Task: estimate the DFT (PBEsol) result for the rubidium lithium scandium hydride Rb2LiScH6 [Fm-3m].
Answer: mean electron mass 0.86 m_e

Task: estimate the hybrid DFT (HSE06) result for Sn8Pb intermetallic [I4/mmm].
Answer: volume 28 Å³/atom